Computed values

Compound	Space group	Case	Method	Remark	Formation energy E_f [eV]
NbWMo₂S₈	Pmm2, no. 25	neutral Mo vacancy defect (v_{Mo}) (site 1 of 2), 24-atom supercell, referenced to the pure elements	r2SCAN+D3(BJ)	-	6.93
ordered Mg₂Hf₀.₅Ti₀.₅O₄	C2/m, no. 12	neutral interstitial H (Hᵢ), 28-atom supercell, referenced to the pure elements	r2SCAN+D3(BJ)-ATM	doubtful: it includes the strain energy of another functional's geometry	1.12
ordered Hf₀.₇₅Zr₀.₂₅O₂	P4̄m2, no. 115	neutral Hf vacancy defect (v_{Hf}) (site 2 of 2), 48-atom supercell, referenced to the pure elements	PET-OMat-S+D3(BJ) (machine-learned potential)	-	16.64
GeSi₅C₆	P3m1, no. 156	neutral C on the Ge site (C_{Ge}), 48-atom supercell, referenced to the pure elements	PET-OMAD-S (machine-learned potential)	-	2.05
Sb₂S₃	R3̄m, no. 166	neutral S on the Sb site (S_{Sb}), +1.5% biaxial (0001) strain, 35-atom supercell, S-rich conditions	PBE+D3(BJ)	-	1.20
LaYO3	P3m1	neutral Y-on-La antisite, under +2% of biaxial strain in the (0001) plane, 30-atom cell, from the pure elements	PBEsol	-	-0.23
ordered W₀.₅Mo₀.₅SSe	P3m1, no. 156	neutral Se vacancy defect (v_{Se}) (site 1 of 4), 36-atom supercell, referenced to the pure elements	r2SCAN+D3(BJ)	-	2.95
alpha-Ga₂O₃	-	neutral interstitial Li (Liᵢ), oxygen-rich, 40 atoms/cell	LDA	doubtful: it includes the strain energy of another functional's geometry	0.62
D0c Pt₃Al	-	neutral Pt on the Al site (Pt_{Al}), platinum-rich, 32 atoms/cell	PBE	-	0.92
ordered Ge₁.₅Si₁.₅N₄	Cc, no. 9	neutral Si on the Ge site (Si_{Ge}) (site 1 of 3), 28-atom supercell, referenced to the pure elements	PBE	-	-2.30
ordered PbZr₀.₅Ti₀.₅O₃	Pmm2, no. 25	neutral O self-interstitial (Oᵢ), 30-atom supercell, referenced to the pure elements	LDA	doubtful: it includes the strain energy of another functional's geometry	0.28
Ge3Si5	Cm	neutral Ge-on-Si antisite (site 2 of 5), 32-atom cell, Si-rich	PBE	doubtful: it includes the strain energy of another functional's geometry	-0.03
Ge₃N₄	I4̄3d, no. 220	neutral Ge vacancy defect (v_{Ge}), germanium-rich, 28 atoms/cell	rev-vdW-DF2	doubtful: it includes the strain energy of another functional's geometry	7.76
wurtzite AlN	P63mc	neutral N vacancy, under -1.5% of biaxial strain in the (0001) plane, 36-atom cell, N-rich	PBE	doubtful	5.78
tetragonal YOCl	P4/nmm, no. 129	neutral Cl vacancy defect (v_{Cl}), 24-atom supercell, referenced to the pure elements	MACE-MPA-0 (machine-learned potential)	-	2.97
GeSb2S4	R3m	neutral O interstitial, 28-atom cell, from the pure elements	LDA	doubtful: it includes the strain energy of another functional's geometry	-1.79
ordered W₀.₅Mo₀.₅GeSi	Cm, no. 8	neutral W on the Mo site (W_{Mo}), 36-atom supercell, referenced to the pure elements	r²SCAN	doubtful: it includes the strain energy of another functional's geometry	0.57
ordered YGa₀.₅In₀.₅N₂	R3̄m, no. 166	neutral In vacancy defect (v_{In}), 32-atom supercell, referenced to the pure elements	r²SCAN	-	5.97
Zr₃CN₂	P3̄m1, no. 164	neutral N self-interstitial (Nᵢ), 36-atom supercell, referenced to the pure elements	LDA	doubtful: it includes the strain energy of another functional's geometry	1.57
zinc blende Si₀.₅Sn₀.₅	-	neutral Sn vacancy defect (v_{Sn}), silicon-rich, 32 atoms/cell	MACE-MPA-0 (machine-learned potential)	-	2.74
HgZnS2	P63mc	neutral S vacancy (next to 1 Hg and 3 Zn), 32-atom cell, from the pure elements	PBE	doubtful: it includes the strain energy of another functional's geometry	1.58
CaGa2GeTe	P63mc	neutral Ga-on-Te antisite, 30-atom cell, from the pure elements	MACE-MPA-0 (machine-learned potential)	-	1.11
TiNbC2	R-3m	neutral Ti vacancy, 28-atom cell, from the pure elements	r²SCAN	doubtful: it includes the strain energy of another functional's geometry	6.68
ScCu₂AlO₄	C2/m, no. 12	neutral Sc on the Al site (Sc_{Al}), 32-atom supercell, referenced to the pure elements	PBE	doubtful: it includes the strain energy of another functional's geometry	-1.20